Computed values

| Formula | Symmetry | Theory | Refractive index at 589 nm (across c) | Refractive index at 589 nm (along c) |
|---|---|---|---|---|
| NaLiTeCl6 | P-31c | r²SCAN+rVV10 shifted to the HSE06 gap | 2.17 | 2.14 |